When neutral interstitial lithium in wurtzite boron nitride (under +1.5% of biaxial strain in the (0001) plane, 48-atom cell, B-rich) is calculated with DFT-LDA (remark: doubtful: it includes the strain energy of another functional's geometry), the E_f is 6.59 eV.